Computed values

At the LDA level, a P_Te center (site 1 of 3) in ordered Sb2Se1.5Te1.5 in Pm, #6 (1 of 12 replaced) (remark: doubtful: it includes the strain energy of another functional's geometry) shows a substitution energy of 0.8 eV. According to PET-OMAD-S (machine-learned potential), the (110) facet of δ-titanium dihydride (9.3 Å slab) has a surface energy of 1.8 J/m². According to PBEsol, a neutral Ta_i center in Lu1 O8 Sc1 Ta2 in P2, #3 (24-atom supercell) has a net spin moment of the cell of 0.997 μB and a largest spin moment on one atom of 0.319 μB. According to PBEsol, Mo1 N2 V1 in P-3m1, #164 has a volume of 9 Å³ per atom. According to PBE, the (10-10) facet of ZrN (zirconium mononitride) in P6_3/mmc, #194 (11.1 Å slab) has a work function of 4.0 eV. When ZrN (Fm-3m) is measured, the work function is 3.9 eV. At the PET-OMAD-S (machine-learned potential) level, 1T-PtSe2 in P-3m1 (remark: doubtful: it includes the strain energy of another functional's geometry) shows a formation energy of -0.4 eV per atom. According to PET-OMat-S (machine-learned potential), Bi1 Se1 Te1 Tl1 in R3m, #160 has a volume of 34 Å³ per atom. At the PBE level, a Si_N center (site 1 of 2) in Ga1 N3 Sc2 in Immm, #71 (doped with 16.7% silicon) shows a calculated gap between filled and empty levels of 0.000 eV.